First-principles data

amorphous GaZnO_x (Ga/Zn = 5/1), Ga atom (bonded to 5 O; 3.51 Å from the defect) at interstitial H (charge -1; as a hydroxyl; nearest metals Zn at 2.5 Å, Ga at 2.5 Å, Ga at 2.6 Å, Ga at 2.6 Å and Ga at 2.8 Å) by DFT (r2SCAN) (remark: not checked against measurements; a learned potential made the glass; metals trap two of the electrons; without the cell's charged background, about 0.2 eV higher per unit of positive charge; with the core hole its sign may differ) -> initial-state Ga 1s binding-energy shift (relative to its element's mean in the defect-free film) -0.27 eV, initial-state Ga 1s binding-energy shift (relative to the same atom without the defect) -0.13 eV
Sn impurity at the hcp Ru (202̄1)[12̄10] symmetric tilt GB, solute coverage 1.39 atoms/nm² by DFT (r2SCAN) (remark: this method missed its lab check) -> segregation energy from its most stable site in bulk Ru (negative if bound) (most stable site) -1.01 eV
gas-phase dissociation Fe(chd)(CO)3 → Fe(chd)(CO)2 + CO, chd: 1,3-cyclohexadiene by PBE0-D3(BJ)//ωB97X-D3(BJ) (remark: not checked against measurements; a ground state's spin is unsure) -> bond dissociation energy at 0 K 2.03 eV
gas-phase reaction of MoI₄ with CH₃CH(CH₃)OH to form Mo(CH₃CH(CH₃)O)I3 by proton transfer and HI elimination by PW6B95-D3(BJ)//ωB97X-D3(BJ) (remark: the same calculation in ωB97M-V missed its lab check on activation energies) -> activation enthalpy at 298 K (from separated reactants, triplet path) 21.7 kJ/mol
amorphous As2Se3, one triplet O2 molecule, at one cell's bottleneck, centred 2.51 Å from the nearest atom of the undisturbed glass, closest contact O to As 2.64 Å by transition-state theory on r²SCAN+rVV10 (remark: not checked against measurements; a learned potential made the glass; the search can miss sites where the gas takes an electron or reacts; what the saddle joins is unconfirmed; the barrier is only a lower bound for its path; uncertain by an order of magnitude or more; a real film may be far more permeable) -> log10 of the permeability in mol/(m s Pa) (that cell's, dilute gas, 25 °C) -29.8, log10 of the permeability in mol/(m s Pa) (that cell's, dilute gas, 200 °C) -24.2, log10 of the permeability in mol/(m s Pa) (that cell's, dilute gas, 400 °C) -21.3
Ir(111) (clean surface), ordered monolayer of the alkyne C8H6 (R-C≡CH → RCC* + ½ H2, R = phenyl), 3.93 molecules/nm², 2 per cell by r²SCAN+rVV10 on rev-vdW-DF2 geometries (remark: not checked against measurements) -> work function of the uncoated surface 5.64 eV
Si(100)-(2×1), with one Cl on each dimer atom, etch step Cl2(g) → Cl (held as an anion, near the surface but with no covalent bond to it) + Cl (on the site's own Si and its neighbour Si), with the surface's Si-Si parted (the first reaction of Cl2 near the Si-Ge back bond of (*Ge)(*Si)(*SiCl)SiCl; Ge in place of one of the site's Si neighbours), 1.18 nm² cell by transition-state theory on HSE06-D3(BJ)//r²SCAN+rVV10 (remark: r2SCAN+rVV10 missed its lab check on barriers; another bond may react more easily) -> log10 of the rate of crossing the barrier in s⁻¹ (from the gas at 1 Torr, per free site, 25 °C) -8.9, log10 of the rate of crossing the barrier in s⁻¹ (from the gas at 1 Torr, per free site, 250 °C) -4.0, log10 of the rate of crossing the barrier in s⁻¹ (from the gas at 1 Torr, per free site, 600 °C) -1.3, log10 of the rate constant of crossing the barrier in s⁻¹ (from the adsorbed state, 25 °C) -1.9, log10 of the rate constant of crossing the barrier in s⁻¹ (from the adsorbed state, 250 °C) 3.9
cubic Y2O3 (Ia-3), F migration by the vacancy mechanism, path: the lowest for long-range travel, on O's site, paired with a vacancy of O, charge +3 by DFT (r2SCAN) (remark: the pair may not be bound; a rival form or path lies close; not checked against measurements) -> migration barrier at a hydrostatic volume change of -1.5% 1.158 eV, migration barrier at a hydrostatic volume change of +1.5% 1.076 eV, migration barrier at -2% biaxial strain in the (001) plane in the most favourable orientation 1.049 eV, migration barrier at +2% biaxial strain in the (001) plane in the most favourable orientation 0.898 eV, migration barrier at -1% strain under uniaxial stress along [110] in the most favourable orientation 1.130 eV, migration barrier at +1% strain under uniaxial stress along [110] in the most favourable orientation 1.084 eV
amorphous InGaZnO₄ surface model (OH coverage = 6.9 nm⁻²), band of the bend of OH bonded to In and Zn (the higher in wavenumber of 2 such; one mode per cell) at the reacting site after the step O-H* + O-SiH2(NEt2)* → (O)2SiH2* + HNEt2 (earlier: SiH2(NEt2)2 binds at O-H and loses NEt2 as HNEt2), supercell cross-section 1.2 nm² by DFT (PBEsol) (remark: not checked against measurements; one small patch, and a learned potential made the glass; the product may have lower forms) -> infrared intensity (per cell, field normal to the surface) 0.4 km/mol
GaSb (F-43m) with Si on 3.12% of the Sb sites (5.5×10²⁰ cm⁻³), periodic array of neutral dopants, at the undoped r2SCAN+rVV10 lattice, no spin-orbit coupling by LAK on r²SCAN geometries (remark: the same calculation in HSE06 missed its lab check) -> rise of the absorption edge 0.462 eV, optical effective mass of the holes 0.328 m_e, unscreened plasma energy 1.52 eV
B at an W site in a-W₂C, averaged over the different sites by RPBE on r²SCAN geometries (remark: not checked against measurements; a learned potential made the glass; some hops differ from the host atom's; only 1 site gave a value; sites were chosen for an easy hop of the host's atom) -> binding energy to a neighbouring W vacancy (positive if they attract) -1.19 eV, activation energy of the vacancy hop relative to W's own (barrier difference less binding) 1.66 eV
amorphous InZnO_x (In/Zn = 1/2), In atom (bonded to 6 O at 2.12 to 2.34 Å), melt-quench model no. 6, without defects by r²SCAN with semicore states (remark: such values missed their lab check, which had only other elements; a learned potential made the glass; the sign means little, as η is near 1) -> quadrupole coupling C_Q of ¹¹⁵In -113 MHz
shorted metal-ferroelectric-metal structure of Pca2_1 ZrO₂(001) with Pd(111) as top and bottom electrodes, 8-cation-layer monodomain film, abrupt interfaces, face-centered cubic palladium strained to match, cubic fluorite as the polarization reference by PBEsol in Quantum ESPRESSO on r²SCAN+rVV10 geometries (remark: not checked against measurements; the electrode is strained by up to 5.9%) -> out-of-plane electric field in the film (negative if it opposes the polarization) 3.7 MV/cm
amorphous Ga2O3, O atom (bonded to 3 Ga; 3.22 Å from the defect) at an O vacancy (charge +2; the missing O was bonded to 3 Ga; nearest metals Ga at 2.0 Å, Ga at 2.2 Å, Ga at 2.6 Å, Ga at 3.1 Å and Ga at 3.4 Å) by HSE06 on r²SCAN geometries (remark: such values missed their lab check; a learned potential made the glass) -> quadrupole coupling C_Q of ¹⁷O 6.35 MHz
quartz (silica) (P3₂21), As_{Si}-S_{O} associate, charge 0, spin 1/2, about C1 symmetry, nucleus: O with 1 Si at 1.62 Å and 1 As at 1.75 Å, 3.03 Å from the atom with the most spin by r²SCAN on HSE06 geometries (remark: in a test radical the isotropic part was over 25% off the all-electron value) -> isotropic ¹⁷O hyperfine coupling a -19.8 MHz, axial ¹⁷O hyperfine coupling b (A∥ = a + 2b) -2.45 MHz
single Nb adatom at a type-A step edge (square microfacet) of Ag(111) by r²SCAN+rVV10 (remark: this method missed its lab check on barriers; the adatom is metastable, as it's lower once it enters or rearranges the surface) -> hopping barrier on the upper terrace 0.021 eV, hopping barrier along the step's foot 0.329 eV, barrier for descending the step by a hop, from its upper edge 0.664 eV, Ehrlich-Schwoebel barrier by a hop (descent saddle less terrace saddle) 0.683 eV, barrier for descending the step by exchange, from its upper edge 0.112 eV, Ehrlich-Schwoebel barrier by exchange (descent saddle less terrace saddle) 0.131 eV
the gas-phase oxidative addition Rh(C2H4)2(acac) + Si2H6 → Rh(C2H4)2(SiH3)2(acac), acac: acetylacetonate by transition-state theory with Eckart tunneling on PBE0-D3(BJ)//ωB97X-D3(BJ) (remark: the same calculation in ωB97M-V missed its lab check on rates; may be far slower at low pressure) -> log10 of the rate constant in cm³ molecule⁻¹ s⁻¹ (100 °C, high-pressure limit) -22.6, log10 of the rate constant in cm³ molecule⁻¹ s⁻¹ (200 °C, high-pressure limit) -21.0, log10 of the rate constant in cm³ molecule⁻¹ s⁻¹ (300 °C, high-pressure limit) -19.9, log10 of the rate constant in cm³ molecule⁻¹ s⁻¹ (400 °C, high-pressure limit) -19.1
reaction Ti(HCl)CpNCl* → TiCpNCl* + HCl* on N/Ti-terminated TiN(100) by harmonic transition-state theory on RPBE//rev-vdW-DF2 (remark: no saddle was found on the path; a reactant or product has no intact minimum) -> log10 of the forward rate constant in s⁻¹ (200 °C) 11.8, log10 of the forward rate constant in s⁻¹ (300 °C) 12.2, log10 of the forward rate constant in s⁻¹ (400 °C) 12.5
an uncharged 180° domain wall in an SnS-type monolayer of GeS, at +2% strain along the armchair axis with the other axis held, started on a row with an upper metal, two walls per 10 cells by r²SCAN+rVV10 (remark: not checked against measurements; the wall may be at a saddle, and functionals differ widely) -> wall energy (negative if stripes are preferred) 235.91 meV/Å, wall width (from the steepest gradient between rows) 4.2 Å, peak polar displacement between the walls as a share of the uniform layer's 1.09
alpha-Al2O3 (R-3c), Ga on Al's site next to interstitial Cu, charge +3, spin 1, about C1 symmetry, nucleus: O with 1 Cu at 1.90 Å, 3 Al at 1.90 to 2.11 Å and 1 Ga at 2.20 Å, 1.9 Å from the atom with the most spin by r²SCAN on HSE06 geometries -> quadrupole coupling eQVzz/h of ¹⁷O -3.54 MHz, net spin on the atom (in its Voronoi cell) 0.167 electrons
Si₀.₅Ge₀.₅(100) dimer row with OH on Si and H on Ge in every dimer, alternating side to side, band of the O-H stretch of OH bonded to Si (2 modes per cell) at the reacting site before the step O-H* + Hf(NMe2)4 → O-Hf(NMe2)3* + HNMe2, supercell cross-section 1.2 nm² by r²SCAN+rVV10 (remark: one random arrangement of the alloy) -> harmonic wavenumber (intensity-weighted mean) 3802 cm-1, anharmonic wavenumber (Morse estimate) 3613 cm-1, harmonic wavenumber with D in place of H 2768 cm-1
rhodium (Fm3̄m), under uniaxial compression along [110], all other stress components relaxed by DFT (PBEsol) -> true compressive stress (at 0.8% compressive strain) 3.84 GPa, true compressive stress (at 2% compressive strain) 10.2 GPa, true compressive stress (at 4% compressive strain) 22.5 GPa, true compressive stress (at 6% compressive strain) 37.0 GPa, true compressive stress (at 8% compressive strain) 53.6 GPa, true compressive stress (at 10% compressive strain) 72.2 GPa
gaseous Pt(OH)(dmap), name: (1-dimethylamino-2-propoxo)(hydroxo)platinum by PBE0-D3(BJ)//ωB97X-D3(BJ) (remark: not checked against measurements) -> vertical ionization energy 7.55 eV, adiabatic ionization energy 7.04 eV, vertical electron affinity 0.25 eV, adiabatic electron affinity 0.98 eV
zircon-type hafnium silicate, Al_{Si}-B_{Si} associate, charge -1, spin 1/2, about Cs symmetry, nucleus: Hf with 8 O at 2.08 to 2.36 Å, 2.36 Å from the atom with the most spin by hybrid DFT (HSE06) -> net spin on the atom (in its Voronoi cell) -0.009 electrons, net p spin on the atom (in its PAW sphere) -0.001 electrons, net d spin on the atom (in its PAW sphere) -0.008 electrons